DFT results

[r2SCAN+rVV10] single Mo atom adsorbed on Cu(100), adsorbed without reacting with the surface (remark: this method missed its lab check): adatom adsorption energy vs. free atom, sign chosen so that positive means bound = 2.67 eV
[PBEsol] a single In adatom on bare α-Al2O3(0001), unreacted with the surface (remark: the same calculation in r2SCAN+rVV10 missed its lab check): adatom adsorption energy vs. free atom, sign chosen so that positive means bound = 1.63 eV
[rev-vdW-DF2] single Rh atom adsorbed on monolayer MoTe₂, adsorbed without reacting with the surface (remark: the same calculation in r2SCAN+rVV10 missed its lab check): adatom adsorption energy vs. free atom, sign chosen so that positive means bound = 3.37 eV
[r2SCAN+rVV10] a single Ag adatom on Ru(0001), unreacted with the surface (remark: this method missed its lab check; the program warned about an electronic state): adatom adsorption energy vs. free atom, sign chosen so that positive means bound = 3.01 eV
[HSE06+D3(BJ)//r2SCAN+rVV10] a single Ru adatom on Si(100)-(2×1), with one F on each dimer atom, including any reaction with the surface (remark: the same calculation in r2SCAN+rVV10 missed its lab check; an atom lies within the surface; it reacts with the surface, and a lower structure may well be missing): adatom adsorption energy vs. free atom, sign chosen so that positive means bound = 4.37 eV
[HSE06+D3(BJ)//r2SCAN+rVV10] single Ta adatom on 4H-SiC(0001), with one H on each top Si atom, including reactions with the surface (remark: the same calculation in r2SCAN+rVV10 missed its lab check; it reacts with the surface, and a lower structure may well be missing): adatom adsorption energy vs. free atom, sign chosen so that positive means bound = 3.94 eV
[r2SCAN+rVV10] single Ru adatom on bare CoSi2(111), ending in a Si-Co-Si trilayer, adsorbed without reacting with the surface (remark: this method missed its lab check): adatom adsorption energy vs. free atom, sign chosen so that positive means bound = 6.94 eV
[r2SCAN+rVV10] individual silver atom adsorbed on TiN(111) with a full fluorine adlayer continuing the nitrogen sublattice, adsorbed without reacting with the surface (remark: this method missed its lab check; an idealized termination): adatom adsorption energy vs. free atom, sign chosen so that positive means bound = 0.21 eV
[RPBE] a single Sn adatom on Ta(110), unreacted with the surface (remark: the same calculation in r2SCAN+rVV10 missed its lab check): adatom adsorption energy vs. free atom, sign chosen so that positive means bound = 3.59 eV
[r2SCAN+rVV10] single Ir adatom on β-Si3N4(0001) with 6.0 Si-H and 6.0 NH per nm², including reactions with the surface (remark: this method missed its lab check; it reacts with the surface, and a lower structure may well be missing): adatom adsorption energy vs. free atom, sign chosen so that positive means bound = 4.08 eV
[r2SCAN+rVV10] a single Rh adatom on bare monoclinic HfO2(-111), unreacted with the surface (remark: this method missed its lab check; rests on an intact structure that is metastable against reacting with the surface): adatom adsorption energy vs. free atom, sign chosen so that positive means bound = 2.69 eV
[rev-vdW-DF2] Pt_1 on clean MgO(100), adsorbed without reacting with the surface (remark: the same calculation in r2SCAN+rVV10 missed its lab check; the program warned about an electronic state): adatom adsorption energy vs. free atom, sign chosen so that positive means bound = 2.65 eV
[r2SCAN+rVV10] single Al adatom on a free monolayer of MoS2, with one top S in 16 missing, adsorbed without reacting with the surface (remark: this method missed its lab check): adatom adsorption energy vs. free atom, sign chosen so that positive means bound = 2.98 eV
[r2SCAN+rVV10] single Ta adatom on α-cristobalite SiO2(101) with 4.9 F per nm², adsorbed without reacting with the surface (remark: this method missed its lab check; rests on an intact structure that is metastable against reacting with the surface): adatom adsorption energy vs. free atom, sign chosen so that positive means bound = 0.23 eV
[PBEsol] single Al adatom on θ-TaN(0001), with a full layer of NH in the places of the next N, adsorbed without reacting with the surface (remark: the same calculation in r2SCAN+rVV10 missed its lab check; an idealized termination): adatom adsorption energy vs. free atom, sign chosen so that positive means bound = 3.78 eV
[PBEsol] single Re atom adsorbed on monolayer WSe₂, adsorbed without reacting with the surface (remark: the same calculation in r2SCAN+rVV10 missed its lab check; rests on an intact structure that is metastable against reacting with the surface): adatom adsorption energy vs. free atom, sign chosen so that positive means bound = 1.51 eV
[RPBE] single Ru atom adsorbed on Mo(110) precovered with a (2×1) half monolayer of O in threefold hollows, including reactions with the surface (remark: the same calculation in r2SCAN+rVV10 missed its lab check; it reacts with the surface, and a lower structure may well be missing): adatom adsorption energy vs. free atom, sign chosen so that positive means bound = 4.15 eV
[r2SCAN+rVV10] Ta_1 on clean InP(110), including reactions with the surface (remark: this method missed its lab check; it reacts with the surface, and a lower structure may well be missing): adatom adsorption energy vs. free atom, sign chosen so that positive means bound = 5.95 eV
[HSE06+D3(BJ)//r2SCAN+rVV10] a single Cu adatom on bare wurtzite ZnO(10-10), unreacted with the surface (remark: the same calculation in r2SCAN+rVV10 missed its lab check): adatom adsorption energy vs. free atom, sign chosen so that positive means bound = 1.67 eV
[PBEsol] single Co atom adsorbed on Ti(0001), adsorbed without reacting with the surface (remark: the same calculation in r2SCAN+rVV10 missed its lab check; includes a change of the slab's own moment; the program warned about an electronic state; the slab's magnetism may be an artefact): adatom adsorption energy vs. free atom, sign chosen so that positive means bound = 5.77 eV
[RPBE] a single Al adatom on Rh(111), unreacted with the surface (remark: the same calculation in r2SCAN+rVV10 missed its lab check): adatom adsorption energy vs. free atom, sign chosen so that positive means bound = 3.96 eV
[rev-vdW-DF2] single Ag atom adsorbed on monolayer WS₂, adsorbed without reacting with the surface (remark: the same calculation in r2SCAN+rVV10 missed its lab check): adatom adsorption energy vs. free atom, sign chosen so that positive means bound = 0.58 eV